SevenNet-0 (machine-learned potential) gives a neutral missing yttrium atom in Ga2YSb in P4/mmm (32-atom supercell, referenced to the pure elements) a formation enthalpy of 2.3 eV.

r²SCAN gives the (10-11) surface of Au3Cu in P63/mmc (10.1 Å film) a mean NN distance of 2.685 Å, a slab thickness between the outermost nuclei of 9.116 Å and a shortest interatomic distance of 2.563 Å.

r²SCAN+SOC gives substitutional tin on the indium site (site 1 of 4) in In9Y2Ca in P4/mmm (1 in every 18 substituted) a substitution energy of 0.1 eV.

PBEsol+DMFT predicts that NbTaCoSe6 in Cm has a largest lasting magnetic moment of any d shell in the paramagnetic regime of 0.897 μB, a largest unscreened (instantaneous) d-shell local moment of 1.684 μB and a quasiparticle mass enhancement 1/Z of 2.681.

r²SCAN predicts that substitutional molybdenum on the silicon site (site 5 of 5) in 15R-silicon carbide (dopant: Mo, 5%) (remark: doubtful) has a maximum site-projected spin moment of 1.093 μB.

PBEsol gives a neutral N vacancy (site 1 of 3) in In4N3As in P3m1 (32-atom cell, from the pure elements) a formation enthalpy of 1.1 eV.

N12 predicts that GaPd2Ti2Sb in I-42d has a ΔH_f of -0.5 eV per atom.

r²SCAN+rVV10 predicts that HCoOCl in P63mc has a maximum site-projected spin moment of 2.631 μB.